{"compound": "rocksalt YSe", "method": "DFT (PBEsol)", "remark": "without LO-TO splitting", "highest optical phonon frequency at Γ [cm-1]": 213}
{"compound": "Cr2Mn3Al", "space_group": "P4/mmm", "system": "+1.5% biaxial strain in the (100) plane", "method": "DFT-LDA", "DOS within ~0.2 eV of E_F [states/eV per atom]": 0.720}
{"compound": "Cs3PSeS2", "space_group": "#8", "system": "Cm configuration, 33% heteroatomic pairs", "method": "HSE06 hybrid DFT", "ΔE_f [eV atom⁻¹]": -1.00}
{"compound": "β-Nb2C", "system": "under uniaxial strain of -1% in the [11-20] direction", "method": "PET-OMAD-S (machine-learned potential)", "average volume per atom [A^3/atom]": 13.7}